DFT results

SrIrO₃ (space group C2/c, #15) was studied in HSE06, where its size of the largest magnetic moment inside any iridium atomic sphere equals 0.50 μ_B and its size of the largest magnetic moment inside any oxygen atomic sphere equals 0.11 μ_B.

The 99Ru Mössbauer effect in Pu₂Ru₂CP₂ (space group C2/m, #12) was studied in r2SCAN, where its Ru isomer shift relative to Ru metal equals -0.16 mm/s, its Ru quadrupole coupling constant equals -0.10 mm/s, its electric field gradient (EFG) V_zz at ruthenium nuclei equals -1.31 ×10²¹ V/m² and its quadrupole asymmetry parameter for ruthenium equals 0.38.

BaPd₃ (space group R3̄m, #166) was studied in r2SCAN, where its bulk modulus B equals 93 GPa.

lautite (CuAsS) was studied in HSE06+SOC, where its m_e* (lightest direction) equals 0.14 m_0, its largest principal electron effective mass equals 0.80 m_0, its electron DOS effective mass equals 0.65 m_0, its 300 K effective density of conduction-band states N_C equals 1.3e+19 per cm³, its hole mass equals 0.42 m_0 and its hole effective mass along the lightest direction equals 0.23 m_0.

Within r2SCAN, Nb₂Pd₈Ga (space group Immm, #71) is found to have a lightness (L*) of 81, an a* (CIELAB colour) of 1, a b* (CIELAB color) of -2 and a C*_ab of 3.

Within r²SCAN+U, Zn₂Ni₃O₈ (space group P6₃mc, #186) is found to have a K/G of 2.60, a v_l of 6.85 km/s, a transverse speed of sound of 3.45 km/s, a mean sound velocity v_m of 3.87 km/s, a Θ_D of 541 K and a κ_ph,min of 1.7 W m-1 K-1.

K₃Y₃ZrS₈ (space group R3̄m, #166) was studied in HSE06, where its theoretical E_g equals 2.79 eV.

BiSb3O9 (space group P21/m) was studied in r²SCAN+SOC, where its valence-band spin-splitting energy equals 0.00 meV, its α (VB spin splitting) equals 0.00 eV Å, its conduction-band spin splitting equals 0.00 meV and its k-linear conduction-band spin-splitting coefficient equals 0.00 eV Å.

Within r²SCAN+rVV10, RbLi2CuSe2 (space group I4/mmm) is found to have an occupation n_4p per Rb atom of 6.0, a Rb 4p-band center vs. VBM (occupied states) of -11.27 eV, an occupation n_3d per Cu atom of 9.8, a Cu 3d-band center vs. VBM (occupied states) of -1.77 eV, an occupation n_4p per Se atom of 5.2 and a Se 4p-band center vs. VBM (occupied states) of -2.01 eV.

K₂Sc₂P₂O (space group I4/mmm, #139) was studied in r2SCAN, where its occupation n_3p per K atom equals 6.0, its K 3p-band center vs. VBM (occupied states) equals -14.42 eV, its occupation n_3d per Sc atom equals 1.6, its Sc 3d-band center vs. VBM (occupied states) equals -2.91 eV, its occupation n_3p per P atom equals 4.4 and its P 3p-band center vs. VBM (occupied states) equals -1.61 eV.

C₆H₄CuN₂O₁₀ (space group C2/c, #15) was studied in r²SCAN+rVV10, where its effective density of states for holes at T = 300 K equals 5.1e+20 per cm³, its energy separation to the next valence band of the same spin equals 0.02 eV and its separation of the valence-band edges of the two spin channels equals 0.57 eV.

Within r²SCAN shifted to the HSE06 gap+SOC, PbInI₂Cl (space group Cmcm, #63) is found to have a theoretical absorption onset energy minus bandgap of 0.05 eV, an optical absorption edge at 10 μm⁻¹ (direct transitions only) of 2.61 eV, a direct absorption coefficient at 589 nm of 0.87 per μm and a maximum theoretical PV efficiency for a 0.5-micrometer-thick absorber (direct absorption only) of 19.3 %.

Within r2SCAN, Y2RuGa2 (space group C2/m) is found to have a hyperbolic bandwidth of 0.00 eV and an average interband contribution to Im(ε) in the 800–2500 nm range of 36.

Within r2SCAN, Cu2Ag2Zn3 (space group C2/m) is found to have a Cu 3d PDOS at E_F (states/eV/Cu atom) of 0.074, an Ag 4d PDOS at E_F (states/eV/Ag atom) of 0.042 and a Zn 3d PDOS at E_F (states/eV/Zn atom) of 0.005.

Within r2SCAN, CePdSi (space group P63/mmc) is found to have a magnetic moment per atom of 0.00 μB/atom.

Within r²SCAN+SOC, LiMnSb (space group P4/nmm, #129) is found to have a MAE density of 0.80 MJ/m³ and an E_MCA of 0.34 meV per magnetic atom.

Within r²SCAN+rVV10, Ba2FeSe3 (space group Pnma) is found to have an electron effective mass along the b axis of 8.3 m_0, a m_e* along c of 22 m_0 and an electron effective mass along a of 27 m_0.

RbHg(OCN)₃ (space group Pnma, #62) was studied in r2SCAN, where its electric field gradient (EFG) V_zz at rubidium nuclei equals -1.55 ×10²¹ V/m², its quadrupole asymmetry parameter for rubidium equals 0.73, its Rb quadrupolar coupling magnitude equals 5.02 MHz and its highest pure quadrupole resonance frequency of rubidium equals 2.73 MHz.

HgVTeO6 (space group C2/c) was studied in r2SCAN, where its stiffness matrix element C11 equals 182 GPa, its stiffness matrix element C12 equals 91.5 GPa, its stiffness matrix element C13 equals 26.7 GPa, its stiffness matrix element C22 equals 199 GPa, its stiffness matrix element C23 equals 21.1 GPa and its stiffness matrix element C33 equals 65.4 GPa.

Within r2SCAN, AgIrAsO₆ (space group P3̄1c, #163) is found to have a shear elastic modulus of 33.8 GPa, an E of 91.0 GPa, a Poisson's coefficient ν of 0.35, a crystallographic density D_x of 7.39 g/cm³, a hydrostatic bulk modulus of 72.2 GPa and an elastic anisotropy index Aᵁ of 5.5.

Within r²SCAN+rVV10, CsNaTe (space group P4/nmm, #129) is found to have an electron mass m* in the basal (ab) plane of 0.26 m_0 and a m_e* along c of 0.25 m_0.

Within HSE06, KNpCl₆ (space group P3̄1c, #163) is found to have a theoretical E_g of 2.70 eV.

RhIr₃Si₂ (space group Pmc2₁, #26) was studied in r2SCAN, where its bulk modulus B equals 286 GPa.

CuAm₂(SO₄)₂(TeO₃)₂ (space group P1̄, #2) was studied in r2SCAN, where its ΔH_f equals -1.82 eV per atom.

Sr2Bi2O5 (space group P21/c) was studied in HSE06, where its theoretical E_g equals 3.10 eV.

Hf₂ZrRh₃ (space group P3̄m1, #164) was studied in r2SCAN, where its Hf–Rh nearest-neighbor distance equals 2.71 Å and its Zr–Rh nearest-neighbor distance equals 2.90 Å.

Within r2SCAN, La₂Co₂In (space group Pbam, #55) is found to have a theoretical E_g of 0.00 eV.

Within r²SCAN+rVV10, K₂ReBr₄F₂ (space group C2/m, #12) is found to have an average Bader volume per K atom of 21.2 Å^3, an average Bader volume per Re atom of 13.8 Å^3, an average Bader volume per Br atom of 35.7 Å^3 and an average Bader volume per F atom of 17.2 Å^3.

Within r2SCAN, Ca4MgAg3 (space group P4/mmm) is found to have a DOS(E_F) of 0.86 per eV per atom.

Within r²SCAN+rVV10, K₂PbSnTe₄ (space group I4̄2m, #121) is found to have an electron DOS effective mass of 0.64 m_0, a 300 K effective density of conduction-band states N_C of 1.3e+19 per cm³, a spacing of the two lowest CBs of 1.01 eV, a hole mass of 0.50 m_0, a density of states effective mass of holes of 1.1 m_0 and an effective density of states for holes at T = 300 K of 2.7e+19 per cm³.

Within HSE06, MnTeO₄ (space group P2₁/c, #14) is found to have a theoretical E_g of 1.51 eV.

Within r²SCAN+rVV10 shifted to the HSE06 gap, Tl3CeBi2Se6 (space group C2/m) is found to have a theoretical absorption onset energy minus bandgap of 1.54 eV, an optical absorption edge at 10 μm⁻¹ (direct transitions only) of 3.08 eV, a direct absorption coefficient at 589 nm of 0.33 per μm and a maximum theoretical PV efficiency for a 0.5-micrometer-thick absorber (direct absorption only) of 6.3 %.